Simulation summary

Tm2SiI2 in R-3m; optB86b-vdW (remark: 4f moments left out); 2D magnetization M2D of a freestanding layer: 0 μB per nm²